Simulation summary

Sn3Cu7Pd2 in Imm2
functional: DFT-HSE06
theoretical bandgap: 0.0 eV

ScAgSn2Se4 in P-1, P-1 order
functional: DFT-HSE06
theoretical bandgap: 1.0 eV